{"compound": "near-interface O vacancy in SiO2/Si(001)", "system": "layer: amorphous SiO2, distance from interface 2: 5.4 Å, bonded atoms: 2 Si", "method": "DFT-r2SCAN", "remark": "one site in one model; shallow levels aren't counted", "charge state stable for all Fermi levels in the Si band gap [e]": 0.00}
{"compound": "N dangling bond (backed by two Si) with Se in place of the N near the interface of Si4O5N2 on Si(001)", "system": "4.5 Å from interface 2 on the amorphous Si4O5N2 side", "method": "DFT-r2SCAN", "remark": "one site in one model; shallow levels aren't counted", "charge state stable for all Fermi levels in the Si band gap [e]": 0.00}
{"compound": "near-interface O vacancy in Si2N2O/Si(001)", "system": "0.1 Å into the Si from interface 2, at a site bonded to 2 Si", "method": "DFT-HSE06", "remark": "one site in one model; shallow levels aren't counted", "charge state stable for all Fermi levels in the Si band gap [e]": 0.00}
{"compound": "an O vacancy near the interface of Al2O3 on Si(001)", "system": "0.2 Å into the amorphous Al2O3 from interface 1, the upper (001) face of Si against Al2O3", "method": "DFT-HSE06", "remark": "one site in one model; shallow levels aren't counted", "charge state stable for all Fermi levels in the Si band gap [e]": 0.00}
{"compound": "near-interface O vacancy in HfO2/Si(001)", "system": "0.3 Å into the amorphous HfO2 from interface 1, the upper (001) face of Si against HfO2", "method": "DFT-r2SCAN", "remark": "one site in one model; shallow levels aren't counted; the defect moves or rebonds away from this site; a nearby site is lower", "charge state stable for all Fermi levels in the Si band gap [e]": 0.00}
{"compound": "near-interface V_O in a HfO2/SiO2/Si(001) heterostructure", "system": "interface 4 between the lower (001) face of Si and amorphous SiO2, 1.3 Å into the SiO2, 2 Si nearest neighbours", "method": "DFT-HSE06", "remark": "one site in one model; shallow levels aren't counted", "charge state stable for all Fermi levels in the Si band gap [e]": 0.00}
{"compound": "near-interface V_O in a ZrO2/SiO2/Si(001) heterostructure", "system": "within the amorphous SiO2 layer adjoining the upper (001) silicon surface, at a distance of 2.2 Å from interface 1, 2 Si in the site's first shell", "method": "DFT-HSE06", "remark": "one site in one model; shallow levels aren't counted", "charge state stable for all Fermi levels in the Si band gap [e]": 0.00}
{"compound": "two-Si-backed N dangling-bond trap near the Si3N4-on-Si(001) interface", "system": "3.4 Å from interface 1 on the amorphous Si3N4 side", "method": "TASK", "remark": "one site in one model; shallow levels aren't counted", "charge state stable for all Fermi levels in the Si band gap [e]": -1}